First-principles data

La2PdCuSi4 in Amm2 was studied in MACE-MPA-0 (machine-learned potential) (remark: without LO-TO splitting), where its top zone-centre optical mode equals 343 cm^-1. Within PET-MAD-S 1.6 (machine-learned potential), ordered MgCuP0.5As0.5 in P-6m2, no. 187 (remark: without LO-TO splitting) is found to have a top zone-centre optical mode of 294 cm^-1. Within HSE06+D3, C2H3P in Cmc21, no. 36 (at a pressure of 4.5 GPa) (remark: without LO-TO splitting) is found to have a top zone-centre optical mode of 3082 cm^-1. Within PBEsol, TiBi2ScO6 in R3, no. 146 (remark: without LO-TO splitting) is found to have a top zone-centre optical mode of 667 cm^-1. Within EAM (force field), FePd6Au in P4/mmm (remark: without LO-TO splitting) is found to have a top zone-centre optical mode of 214 cm^-1. Within PBEsol, MoRu5Si4 in P4/mmm (remark: without LO-TO splitting) is found to have a top zone-centre optical mode of 464 cm^-1. Within PET-OMAD-S (machine-learned potential), ordered Zr1.5Ti1.5CN2 in Pmm2, no. 25 (remark: without LO-TO splitting) is found to have a top zone-centre optical mode of 672 cm^-1. Within PET-OMAD-S (machine-learned potential), PtSbSe in P3m1, no. 156 (remark: without LO-TO splitting) is found to have a top zone-centre optical mode of 173 cm^-1. Within PET-OMat-S (machine-learned potential), CoPtNi2Si4 in I4mm, no. 107 (remark: without LO-TO splitting) is found to have a top zone-centre optical mode of 441 cm^-1. Within PBEsol, zinc-blende MgSe in F-43m (remark: without LO-TO splitting) is found to have a top zone-centre optical mode of 271 cm^-1. CoNi3 in P4/nmm, no. 129 was studied in PBEsol (remark: without LO-TO splitting), where its top zone-centre optical mode equals 300 cm^-1. RhGa2Al6 in P-62m, no. 189 was studied in MACE-MPA-0 (machine-learned potential) (remark: without LO-TO splitting), where its top zone-centre optical mode equals 282 cm^-1.